First-principles data

## monoclinic Lu2InSn3O6 in C2/m, No. 12
r²SCAN results
E_f: -2.18 eV/atom

## Ta2WSiC4 in P3m1, +1.6% biaxial strain in the (0001) plane, other dimensions held
r2SCAN+SOC results
mean density of states in a window of roughly ±0.2 eV centred on EF: 0.482 states/eV per atom
strain-induced change in total energy: 9.470 meV atom⁻¹
mean in-plane stress σ∥ (positive = tensile): 7.160 GPa

## BaSrPd2Ge6 in Amm2
GGA-PBEsol results
mass density: 7.013 g cm⁻³
mean nearest-neighbor separation: 2.671 Å
lattice constant a: 6.362 Å
lattice constant b: 6.368 Å
cell parameter along the c axis: 10.21 Å
average distance d_avg from Ba to the 17 nearest atoms: 3.433 Å

## tetragonal CoRu3Ni4 in P4/mmm, No. 123, with the lattice vectors of CoPt3Ni4
GGA-PBEsol results
mean nearest-neighbor separation: 2.552 Å
⟨d⟩ from the Ru site to its 12 NNs: 2.610 Å